Simulation summary

Mg$_{3}$PdAl$_{3}$Si$_{2}$ (P-62m) | r2SCAN | Drude plasma energy ħΩ_p 4.37 eV | root-mean-square Fermi velocity 8.26 ×10⁵ m/s | interconnect figure of merit ρλ 22.3 ×10⁻¹⁶ Ω m² | minimum plasma frequency 3.91 eV | maximum Drude plasma frequency 5.17 eV | product of resistivity and electron mean free path along the most favourable axis 17.8 ×10⁻¹⁶ Ω m²
Ta6Mo5Fe (Immm) | r2SCAN | Drude plasma energy ħΩ_p 4.86 eV | root-mean-square Fermi velocity 5.07 ×10⁵ m/s | interconnect figure of merit ρλ 11.5 ×10⁻¹⁶ Ω m² | minimum plasma frequency 4.36 eV | maximum Drude plasma frequency 5.56 eV | product of resistivity and electron mean free path along the most favourable axis 9.42 ×10⁻¹⁶ Ω m²